SevenNet-0+D3(BJ) (machine-learned potential) run on W4Se5Te3 (Cm), +2.4% biaxial strain in the (100) plane, other dimensions held finished: energy relative to the unstrained cell = 15.42 meV/atom, mean in-plane stress, positive in tension = 4.453 GPa
PET-OMat-S (machine-learned potential) run on MnP-type NiSi, +2% uniaxial strain along [001] (remark: doubtful: it relaxed to a cell whose proportions differ from the given one's by over 8%) finished: energy relative to the unstrained cell = 1.680 meV/atom, uniaxial stress, positive in tension = 2.154 GPa
CHGNet 0.3.0 (machine-learned potential) run on zirconium titanium nitride (ZrTi2N3) (No. 12), -1.2% biaxial strain in the (010) plane finished: energy relative to the unstrained cell = 2.525 meV/atom, mean in-plane stress, positive in tension = -3.291 GPa
SevenNet-l3i5 (machine-learned potential) run on NaFe4Sb12 (Im-3), +4.5% biaxial strain in the (001) plane finished: energy relative to the unstrained cell = 38.52 meV/atom, mean in-plane stress, positive in tension = 5.347 GPa
MACE-MPA-0 (machine-learned potential) run on iron antimonide (FeSb2) (No. 58), -0.75% biaxial strain in the (010) plane finished: energy relative to the unstrained cell = 1.432 meV/atom, mean in-plane stress, positive in tension = -1.532 GPa
GFN1-xTB (tight binding) run on ordered Sn0.25Si0.25Ge0.5 (No. 8), +2% uniaxial strain along [100] finished: energy relative to the unstrained cell = 2.705 meV/atom, uniaxial stress, positive in tension = 1.695 GPa
PET-MAD-S 1.6+D3(BJ) (machine-learned potential) run on ordered GaSe0.5S0.5 (No. 187), -0.8% uniaxial strain along [11-20] finished: energy relative to the unstrained cell = 0.499 meV/atom, uniaxial stress, positive in tension = -0.856 GPa
PET-OMat-S (machine-learned potential) run on lanthanum nickel mercury silicide (LaNiHgSi) (No. 65), +2% biaxial strain in the (001) plane finished: energy relative to the unstrained cell = 6.327 meV/atom, mean in-plane stress, positive in tension = 2.264 GPa
CHGNet 0.3.0 (machine-learned potential) run on NbMoGe2Si2 (No. 22), -0.75% uniaxial strain along [100] finished: energy relative to the unstrained cell = 0.243 meV/atom, uniaxial stress, positive in tension = -0.577 GPa
SevenNet-l3i5 (machine-learned potential) run on KSn4P3O12 (No. 161), +2.4% biaxial strain in the (0001) plane (remark: doubtful: this method may have relaxed the cell to another structure than the given one) finished: energy relative to the unstrained cell = 1.617 meV/atom, mean in-plane stress, positive in tension = 0.530 GPa
PET-OMAD-S (machine-learned potential) run on Hf2ZrBC2 (No. 156), +1% uniaxial strain along [0001] finished: energy relative to the unstrained cell = 1.144 meV/atom, uniaxial stress, positive in tension = 2.773 GPa
EAM (force field) run on A15 Mo3Pt, +2% biaxial strain in the (111) plane finished: energy relative to the unstrained cell = 14.54 meV/atom, mean in-plane stress, positive in tension = 7.230 GPa
SevenNet-0 (machine-learned potential) run on hafnium zirconium titanium nitride (Hf2ZrTiN4) (No. 160), +1% uniaxial strain along [11-20] finished: energy relative to the unstrained cell = 0.791 meV/atom, uniaxial stress, positive in tension = 2.277 GPa
PET-OMat-S (machine-learned potential) run on TaWMo intermetallic (No. 42), +0.8% biaxial strain in the (001) plane finished: energy relative to the unstrained cell = 2.277 meV/atom, mean in-plane stress, positive in tension = 2.705 GPa
PET-OMat-S (machine-learned potential) run on C15 HfCo2, +2% uniaxial strain along [001] finished: energy relative to the unstrained cell = 2.607 meV/atom, uniaxial stress, positive in tension = 3.080 GPa
r2SCAN meta-GGA run on NiZnSn2 intermetallic (No. 164), -3% biaxial strain in the (0001) plane (remark: doubtful) finished: energy relative to the unstrained cell = 19.94 meV/atom
GFN1-xTB (tight binding) run on ordered Sn0.25Si0.75C (No. 156), +3% biaxial strain in the (0001) plane finished: energy relative to the unstrained cell = 30.32 meV/atom, mean in-plane stress, positive in tension = 13.03 GPa
CHGNet 0.3.0 (machine-learned potential) run on TaNb3AsP3 (No. 8), +3% biaxial strain in the (001) plane, other dimensions held finished: energy relative to the unstrained cell = 31.80 meV/atom, mean in-plane stress, positive in tension = 8.940 GPa
CHGNet 0.3.0 (machine-learned potential) run on Cd2AsCl (P3m1), -1.2% biaxial strain in the (0001) plane finished: energy relative to the unstrained cell = 0.986 meV/atom, mean in-plane stress, positive in tension = -0.422 GPa
DFT (PBE) run on SnSTe, sheet, +0.5% biaxial strain in its plane finished: energy relative to the unstrained cell = 0.323 meV/atom, mean in-plane stress, positive in tension = 0.627 N/m
Stillinger-Weber (force field) run on ordered Cd0.5Zn0.5S (No. 8), -0.5% uniaxial strain along [001] finished: energy relative to the unstrained cell = 0.167 meV/atom, uniaxial stress, positive in tension = -0.489 GPa
DFT (PBEsol) run on barium lanthanum niobium oxide (Ba2LaNbO6) (No. 12), -2% biaxial strain in the (100) plane finished: energy relative to the unstrained cell = 11.64 meV/atom, mean in-plane stress, positive in tension = -5.776 GPa
PET-OMat-S (machine-learned potential) run on scotlandite (PbSO3), +2% uniaxial strain along [001] finished: energy relative to the unstrained cell = 0.743 meV/atom, uniaxial stress, positive in tension = 0.780 GPa
DFT (PBEsol) run on orthorhombic LaScO3, -1.5% uniaxial strain along [001] finished: energy relative to the unstrained cell = 1.895 meV/atom, uniaxial stress, positive in tension = -3.048 GPa